First-principles data

SrCaS$_{2}$ (R-3m); HSE06@PBE; calculated direct gap E$_{g}$,dir: 4.080 eV